| crystal | space group | functional | result |
|---|---|---|---|
| NaMgSeCl | Pmc2<sub>1</sub>, No. 26 | r2SCAN | hydrostatic piezoelectric coefficient 1.5 pC/N; least principal strain coefficient in a field along the polar axis -15.0 pC/N; largest piezoelectric shear coefficient 35.3 pC/N; largest coupling of a shear thickness vibration 19.2 % |
| Na<sub>2</sub>TeO<sub>3</sub> | Cc, No. 9 | r2SCAN | hydrostatic piezoelectric coefficient 7.0 pC/N; largest piezoelectric shear coefficient 24.3 pC/N; largest coupling of a shear thickness vibration 17.7 % |
| KLi2NbS4 | I-42m | r2SCAN | hydrostatic piezoelectric coefficient 0.0 pC/N; largest piezoelectric shear coefficient 22.9 pC/N; largest coupling of a shear thickness vibration 3.8 % |
| PbHfO3 | R3m | r2SCAN | hydrostatic piezoelectric coefficient 9.5 pC/N; least principal strain coefficient in a field along the polar axis 2.2 pC/N; largest piezoelectric shear coefficient 56.7 pC/N; largest coupling of a shear thickness vibration 27.9 % |